DFT results

W₂Mo₃ in C2/m, no. 12 | WC | D(E) averaged from about 0.2 eV below to about 0.2 eV above EF 0.577 states/eV per atom
wurtzite InP in P63mc, (10-10) surface, 14.6 Å film | SCAN | ionization energy 5.4 eV [lab value: InP (phase not stated): ionisation energy = 5.69 eV (photothreshold)]
Ga₃PAsSb in Imm2, no. 44, (100) surface, 8.2 Å film | HSE06@PBE | electron affinity χ 3.7 eV
ScAlN₂ in P3m1, no. 156, (112̄0) surface, 10.0 Å film | DFT (PBEsol) | specific surface energy 1.6 J m-2
SiGe₅N₈ in Cc, no. 9, neutral V_{N} (site 5 of 8), 28-atom cell, from the pure elements | PET-OMat-S+D3(BJ) (machine-learned potential) | defect formation enthalpy ΔHf 3.5 eV
In₅GaSb₃As₃ in Cm, no. 8 | SevenNet-l3i5+D3(BJ) (machine-learned potential) | G_VRH 16.21 GPa | Hill-averaged Young's modulus 43.67 GPa | ω_max(Γ) of the simulation cell 217.2 cm⁻¹ | alloy formation enthalpy from the Cm parent compounds In₅GaAs₆ and In₅GaSb₆ 0.323 meV per atom | polycrystalline Poisson's ratio ν (Hill average) 0.347 | empirically predicted hardness HV 2.448 GPa
ZrTi₄N₅ in I4/mmm, no. 139, (110) surface, 4.3 Å film | DFT (LDA) | specific surface energy 1.7 J m-2
Cs₂HF in R3̄m, no. 166 | SevenNet-0+D3(BJ) (machine-learned potential) | softest optical mode frequency at q = 0 (negative if unstable) 41.83 cm⁻¹
TlBiSeTe in R3m, As substituting for Te, 1 in 7 | DFT (PBEsol) | cell parameter a 4.346 Å | lattice constant c 22.45 Å | average bond length at the dopant site (6 nearest neighbors) 3.056 Å | relative change in mean atomic volume -3.122 %
Pt₄Se₅S₃, two-dimensional (2D) nanosheet | DFT (PBEsol) (remark: doubtful) | electron affinity χ 4.4 eV
TaPt₃S₂Se₆ in Pm, no. 6, neutral V_{Pt} (next to 2 S, 4 Se and 2 Ta), 36-atom cell, from the pure elements | optB88-vdW (remark: doubtful: it includes the strain energy of another functional's geometry) | defect formation enthalpy ΔHf 1.4 eV
orthorhombic ZnGeN₂, (100) surface, 13.8 Å film | DFT (PBE) | electron affinity χ 4.5 eV